Computed values

| Crystal | System | Theory | Remark | Computed mean position of the majority-spin Re d level in the band gap with respect to the valence band top [eV] | Computed bottom of the majority-spin Re d level in the gap, above the valence band edge [eV] | Computed top of the majority-spin Re d level in the gap above the valence band edge [eV] | Majority-spin in-gap Re d level occupation [%] | Rhenium share of the majority-spin Re d band in the band gap [%] |
|---|---|---|---|---|---|---|---|---|
| Re-doped β-Ga2O3 (C2/m, 8.33% of Ga sites substituted, 3.2×10²¹ cm⁻³) | periodic array of neutral dopants, site beside 6 O, at the undoped r2SCAN lattice, no spin-orbit coupling | TASK on r²SCAN geometries | not checked against measurements | 3.06 | 2.79 | 3.37 | 100 | 79 |